Br4K2Sn (No. 12) / PBEsol / enthalpy of formation: -1.44 eV atom⁻¹
MgHg4O5 (I4/m) / r²SCAN / enthalpy of formation: -0.76 eV atom⁻¹
FeNi2Rh (No. 123) / PET-OMat-S (machine-learned potential) / enthalpy of formation: -0.06 eV atom⁻¹
Rh3SbZn2 (No. 164) / SCAN+rVV10 (remark: doubtful: it includes the strain energy of another functional's geometry) / enthalpy of formation: -0.46 eV atom⁻¹
AuC2SiV4 (No. 187) / r²SCAN / enthalpy of formation: -0.53 eV atom⁻¹
ScSe (No. 194) / PET-MAD-S 1.6 (machine-learned potential) / enthalpy of formation: -1.82 eV atom⁻¹
ordered In0.75Ga0.25As (No. 38) / LDA (remark: doubtful: it includes the strain energy of another functional's geometry) / enthalpy of formation: -0.16 eV atom⁻¹
O3Po2S (No. 224) / r²SCAN (remark: doubtful) / enthalpy of formation: -0.32 eV atom⁻¹